We ran rev-vdW-DF2 on Ge4SSnTe4 (R3m) (-1.5% biaxial strain in the (11-20) plane) and found that its volume per atom is 26.5 A^3/atom.